First-principles data

We ran HSE06-D3(BJ) on r²SCAN+rVV10 geometries on a parallel bilayer of WSi2N4 in AbBcBbA AbBcBbA stacking (registry given bottom first, anions in caps) (remark: not checked against measurements; sensitive to the layer spacing, which this method didn't relax) and found that its energy relative to AbBcBbA BcCaCcB stacking is 92.59 meV per unit cell.

When a parallel bilayer of WSi2N4 on MoSi2N4 midway between AbBcBbA BcCaCcB and AbBcBbA CaAbAaC stacking (sites lettered from the bottom, anions in capitals, strained to a common lattice) is calculated with HSE06-D3(BJ) on r²SCAN+rVV10 geometries (remark: not checked against measurements; sensitive to the layer spacing, which this method didn't relax), the energy relative to AbBcBbA BcCaCcB stacking is 17.47 meV per unit cell.